Computed values

[DFT-r2SCAN] Ge2IrMgSr (I-4m2, No. 119), 193Ir Mössbauer parameters: Ir Mössbauer isomer shift with respect to iridium metal = -0.31 mm/s
[DFT-r2SCAN] IrMgO6Sr2 (I4/m, No. 87), 193Ir Mössbauer parameters: Ir Mössbauer isomer shift with respect to iridium metal = 0.97 mm/s
[DFT-r2SCAN] HfIr2SrTa (I-4m2, No. 119), 193Ir Mössbauer parameters: Ir Mössbauer isomer shift with respect to iridium metal = 2.72 mm/s
[DFT-r2SCAN] Ga6IrSr (P4/mmm, No. 123), 193Ir Mössbauer parameters: Ir Mössbauer isomer shift with respect to iridium metal = 0.29 mm/s
[r2SCAN+rVV10] IrNi3Te8 (C2/m, No. 12), 193Ir Mössbauer parameters: Ir Mössbauer isomer shift with respect to iridium metal = -0.60 mm/s
[DFT-r2SCAN] IrNi2PtRh4 (P4/mmm, No. 123), 193Ir Mössbauer parameters: Ir Mössbauer isomer shift with respect to iridium metal = 0.71 mm/s
[DFT-r2SCAN] AuIrLaSn2 (P2_1/m, No. 11), 193Ir Mössbauer parameters: Ir Mössbauer isomer shift with respect to iridium metal = 0.10 mm/s
[DFT-r2SCAN] Mn2Rh3Ir2 (C2/m), 193Ir Mössbauer spectrum: Ir Mössbauer isomer shift with respect to iridium metal = 0.66 mm/s
[DFT-r2SCAN] IrMoPtTa (Pmmm, No. 47), 193Ir Mössbauer parameters: Ir Mössbauer isomer shift with respect to iridium metal = 0.77 mm/s
[DFT-r2SCAN] Ir2La3PtZn3 (P-62m, No. 189), 193Ir Mössbauer parameters: Ir Mössbauer isomer shift with respect to iridium metal = 2.29 mm/s
[DFT-r2SCAN] Zr2TiIr2 (Immm), 193Ir Mössbauer spectrum: Ir Mössbauer isomer shift with respect to iridium metal = 2.18 mm/s
[DFT-r2SCAN] Ir2ScY (P4/mmm, No. 123), 193Ir Mössbauer parameters: Ir Mössbauer isomer shift with respect to iridium metal = 1.23 mm/s
[DFT-r2SCAN] Al3Au2Hf2IrZr (Amm2, No. 38), 193Ir Mössbauer parameters: Ir Mössbauer isomer shift with respect to iridium metal = 1.38 mm/s
[DFT-r2SCAN] La4IrZn (F-43m), 193Ir Mössbauer spectrum: Ir Mössbauer isomer shift with respect to iridium metal = 2.86 mm/s
[DFT-r2SCAN] Ir2MnNi (I4/mmm, No. 139), 193Ir Mössbauer parameters: Ir Mössbauer isomer shift with respect to iridium metal = 0.75 mm/s
[r2SCAN+rVV10] IrLa5S4 (I4/m, No. 87), 193Ir Mössbauer parameters: Ir Mössbauer isomer shift with respect to iridium metal = 3.65 mm/s
[DFT-r2SCAN] Au3Ir3La8N (R-3m, No. 166), 193Ir Mössbauer parameters: Ir Mössbauer isomer shift with respect to iridium metal = 3.57 mm/s
[DFT-r2SCAN] Sr2Ir (Fm-3m), 193Ir Mössbauer spectrum: Ir Mössbauer isomer shift with respect to iridium metal = 2.28 mm/s, Ir quadrupole splitting = 0.00 mm/s
[DFT-r2SCAN] Sr2IrZn6 (P-3m1), 193Ir Mössbauer spectrum: Ir Mössbauer isomer shift with respect to iridium metal = 0.07 mm/s
[DFT-r2SCAN] IrNb6Ti12 (R-3, No. 148), 193Ir Mössbauer parameters: Ir Mössbauer isomer shift with respect to iridium metal = 2.00 mm/s
[DFT-r2SCAN] BIrRh2Sc (P4/mmm, No. 123), 193Ir Mössbauer parameters: Ir Mössbauer isomer shift with respect to iridium metal = 0.04 mm/s
[DFT-r2SCAN] CuIrMg3RhY3 (P-6, No. 174), 193Ir Mössbauer parameters: Ir Mössbauer isomer shift with respect to iridium metal = 2.16 mm/s
[DFT-r2SCAN] Y3MgRuIr2Zn2 (Amm2), 193Ir Mössbauer spectrum: Ir Mössbauer isomer shift with respect to iridium metal = 2.17 mm/s
[DFT-r2SCAN] Li4CoIrO6 (C2), 193Ir Mössbauer spectrum: Ir Mössbauer isomer shift with respect to iridium metal = 0.02 mm/s
[DFT-r2SCAN] MgPtIrO6 (P-31c), 193Ir Mössbauer spectrum: Ir Mössbauer isomer shift with respect to iridium metal = 0.64 mm/s
[DFT-r2SCAN] CuF6Ir (P-1, No. 2), 193Ir Mössbauer parameters: Ir Mössbauer isomer shift with respect to iridium metal = -1.80 mm/s
[DFT-r2SCAN] Ag2CaF8Ir (P2/m, No. 10), 193Ir Mössbauer parameters: Ir Mössbauer isomer shift with respect to iridium metal = -2.02 mm/s
[DFT-r2SCAN] B4BaIr4 (P4_2/n, No. 86), 193Ir Mössbauer parameters: Ir Mössbauer isomer shift with respect to iridium metal = 0.05 mm/s
[DFT-r2SCAN] IrPt3Sb4Sr2 (P-4m2, No. 115), 193Ir Mössbauer parameters: Ir Mössbauer isomer shift with respect to iridium metal = -0.94 mm/s
[DFT-r2SCAN] Zr2IrAl (P21/m), 193Ir Mössbauer spectrum: Ir Mössbauer isomer shift with respect to iridium metal = 1.83 mm/s
[DFT-r2SCAN] GaIrRhY2 (Imm2, No. 44), 193Ir Mössbauer parameters: Ir Mössbauer isomer shift with respect to iridium metal = 1.36 mm/s
[DFT-r2SCAN] IrLu6O12 (R-3, No. 148), 193Ir Mössbauer parameters: Ir Mössbauer isomer shift with respect to iridium metal = 0.80 mm/s